DFT results

[r2SCAN+rVV10] SrLaSe2 (space group R-3m): Bader volume averaged over Sr sites = 19.2 Å3, Bader volume averaged over La sites = 23.8 Å3, Bader volume averaged over Se sites = 36.5 Å3
[r2SCAN] RuRhPt (space group Imm2): Bader volume averaged over Ru sites = 13.3 Å3, Bader volume averaged over Rh sites = 13.5 Å3, Bader volume averaged over Pt sites = 15.6 Å3
[r2SCAN] Zr (space group Fm-3m): Bader volume averaged over Zr sites = 23.2 Å3
[r2SCAN] Ti3GaN (space group P4/mbm): Bader volume averaged over Ti sites = 11.1 Å3, Bader volume averaged over Ga sites = 23.6 Å3, Bader volume averaged over N sites = 11.5 Å3
[r2SCAN+rVV10] C5H6O3 (space group P2_1/c): Bader volume averaged over C sites = 7.8 Å3, Bader volume averaged over H sites = 5.3 Å3, Bader volume averaged over O sites = 17.4 Å3
[r2SCAN+U] AlV2F9 (space group P-3m1): Bader volume averaged over Al sites = 3.0 Å3, Bader volume averaged over V sites = 7.7 Å3, Bader volume averaged over F sites = 14.8 Å3
[r2SCAN+rVV10] ZrTaSe4 (space group P2/m): Bader volume averaged over Zr sites = 13.2 Å3, Bader volume averaged over Ta sites = 13.7 Å3, Bader volume averaged over Se sites = 28.7 Å3
[r2SCAN+rVV10] SrMnBi2 (space group I4/mmm): Bader volume averaged over Sr sites = 20.9 Å3, Bader volume averaged over Mn sites = 17.5 Å3, Bader volume averaged over Bi sites = 40.6 Å3
[r2SCAN] VFe3Si2 (space group P-3m1): Bader volume averaged over V sites = 8.8 Å3, Bader volume averaged over Fe sites = 11.2 Å3, Bader volume averaged over Si sites = 11.1 Å3
[r2SCAN] Zr5Pb3Se (space group P63/mcm): Bader volume averaged over Zr sites = 17.3 Å3, Bader volume averaged over Pb sites = 30.8 Å3, Bader volume averaged over Se sites = 22.5 Å3
[r2SCAN+rVV10] C12H9ClN4OS (space group P-1): Bader volume averaged over C sites = 9.2 Å3, Bader volume averaged over H sites = 5.3 Å3, Bader volume averaged over O sites = 16.8 Å3, Bader volume averaged over N sites = 14.1 Å3, Bader volume averaged over S sites = 30.2 Å3, Bader volume averaged over Cl sites = 30.4 Å3
[r2SCAN] Mg4AuZn (space group I422): Bader volume averaged over Mg sites = 10.3 Å3, Bader volume averaged over Au sites = 42.4 Å3, Bader volume averaged over Zn sites = 33.8 Å3